Crystal & Symmetry & System & Theory & Strain averaged over the two transverse directions [%] \\
\hline
4H-GeC & - & uniaxial [0001] strain of -4.5% & r2SCAN meta-GGA & 0.527 \\
Fe1 Ga1 Pt2 & I4/mmm, tetragonal & uniaxial [001] strain of -2% & GGA-PBEsol & 0.737 \\
Al4 Co4 Ir2 Ni1 Pt1 Ti4 & I-42m, tetragonal & uniaxial [001] strain of +2% & r2SCAN meta-GGA & -0.662 \\
BaFeS2O8 & P-3m1 & -1.5% uniaxial strain along [0001] & HSE06 hybrid DFT & 0.354 \\
Pt2 S2 Se4 Sn1 & P3m1, trigonal & uniaxial [0001] strain of -0.75% & r2SCAN+D3(BJ) & 0.081 \\
Al1 In6 Sb7 & R3m, rhombohedral & uniaxial [1-100] strain of -0.75% & r2SCAN meta-GGA & 0.201 \\
Mn6 O1 & P-31m, trigonal & uniaxial [11-20] strain of -1.5% & r2SCAN meta-GGA & 0.492 \\
URuGa5 & P4/mmm & +0.8% uniaxial strain along [001] & GGA-PBEsol & -0.294 \\
Co2 Ni2 Pt3 & I4mm, tetragonal & uniaxial [110] strain of -1.2% & r2SCAN meta-GGA & 0.473 \\
nevskite (BiSe) & - & uniaxial [1-100] strain of -0.75% & r2SCAN+D3(BJ) & 0.300 \\
Cd2 Hg2 Se5 Zn1 & I-4m2, tetragonal & uniaxial [001] strain of -1% & HSE06 hybrid DFT & 0.422 \\
PtCoO2 & R-3m & +1.5% uniaxial strain along [0001] & r2SCAN meta-GGA & -0.408 \\
Hf4 S4 Se6 Sn1 & P3m1, trigonal & uniaxial [1-100] strain of +1% & r2SCAN+rVV10 & -0.207 \\
Bi2 Cd1 S4 & R-3m, rhombohedral & uniaxial [1-100] strain of -1.5% & HSE06+D3 & 0.513 \\
Ga3 Zn1 & P4/mmm, tetragonal & uniaxial [110] strain of +1.5% & r2SCAN meta-GGA & -0.436 \\
Co1 Fe4 In2 & R-3m, rhombohedral & uniaxial [0001] strain of -0.75% & GGA-PBEsol & 0.197 \\
δ-GaSe & P63mc & +2.4% uniaxial strain along [1-100] & HSE06+D3 & -0.557 \\
Ga2S3 & Cm & +1.6% uniaxial strain along [001] & r2SCAN meta-GGA & -0.388 \\
Ba3 Cr1 O9 Ta2 & P-3m1, trigonal & uniaxial [0001] strain of -1% & r2SCAN meta-GGA & 0.253 \\
tetragonal HfO2 & - & uniaxial [110] strain of -0.8% & HSE06 hybrid DFT & 0.160 \\
La2 Lu1 O9 Y3 & P3m1, trigonal & uniaxial [0001] strain of -2.4% & r2SCAN meta-GGA & 0.639 \\
hcp Ru & P6_3/mmc, hexagonal & uniaxial [11-20] strain of -1.5% & r2SCAN meta-GGA & 0.347 \\
F3 Pu1 & P6_3/mmc, hexagonal & uniaxial [11-20] strain of +1.6% & GGA-PBEsol & -0.498 \\
Cu1 Ru2 Ti3 & P4/mmm, tetragonal & uniaxial [001] strain of +2.4% & r2SCAN meta-GGA & -0.662 \\